Simulation summary

Q: What does HSE06 on r2SCAN+rVV10 geometries give for a free-standing (001) film of 6 cation layers cut from polar orthorhombic (Pca21) HfO2 (polar axis c, with 1 × (Cl⁻ added on the positive face and H⁺ added on the negative face) per 26 Å² cell) (remark: not checked against measurements)?
A: The surface energy γ (mean of both faces, relative to the crystal and free HCl at 0 K) is 1.17 J/m^2, the formation energy relative to monoclinic P21/c bulk and gas-phase HCl at 0 K is 391.5 meV per cation and the E_rel of the parent crystal (reference: bulk monoclinic P21/c) is 72.4 meV per cation.